## Sr3Mg2CdZn3Sb6 (space group P2/m), (010) surface
r2SCAN results
surface energy per unit area: 0.52 J/m²

## chalcopyrite CuBSe2, (110) face
r2SCAN results
surface energy per unit area: 0.28 J/m²

## strontium lanthanum oxide Sr3LaO4 (space group I4/mmm), (105) face
r2SCAN results
surface energy per unit area: 0.67 J/m²

## Cl1 I2 Zn1 (space group C2), (001) face
r2SCAN results
surface energy per unit area: 0.13 J/m²